Calculated properties

* Ag2Sb3Te3Se2 in I4/mmm, 121Sb Mössbauer spectrum: r²SCAN+rVV10 average Mössbauer isomer shift (IS) referenced to InSb -5.00 mm/s
* Na8GeP4 in Fd-3m: DFT (r2SCAN) average partial charge on sodium by Bader partitioning 0.80 e, average partial charge on germanium by Bader partitioning 0.52 e, average partial charge on phosphorus by Bader partitioning -1.74 e
* Zr3Ga in Pm-3n: DFT (r2SCAN) average partial charge on zirconium by Bader partitioning 0.54 e, average partial charge on gallium by Bader partitioning -1.62 e
* Cs3SrPu2O9 in Cm: hybrid DFT (HSE06) calculated smallest direct band-gap energy Eg,dir 2.40 eV